Formula  Symmetry  Method  Theoretical minimum direct energy gap [eV]
O<sub>3</sub>SrZn<sub>2</sub>  Immm  DFT-PBEsol  1.920
F<sub>6</sub>GaSnTl  P3  DFT-PBEsol  4.032